Computed values

Task: estimate the r²SCAN result for W3Ge2Si4 [Cm, #8] (+2.25% biaxial strain parallel to (100), zero out-of-plane strain).
Answer: average nearest-neighbor distance 2.622 Å, minimum first-shell coordination distance d_min of W 2.573 Å and longest W bond length in the first coordination shell 2.768 Å

Task: estimate the vdW-DF result for ordered Mg0.5Cd0.5GeP2 [I-4, #82] (+2.4% biaxial strain parallel to (001), zero out-of-plane strain).
Answer: average electron effective mass 0.11 m_0

Task: estimate the PBE result for ordered PbS0.5Se0.5 [Imma, #74] (remark: doubtful: the gap is so narrow that the bands may be inverted).
Answer: average electron effective mass 0.15 m_0

Q: What does r²SCAN give for lithium vanadium niobium oxide (Li2VNbO6) [P4/m, #83] (at the lattice parameters of Li2TaNbO6)?
A: The computed band gap Eg is 0.88 eV.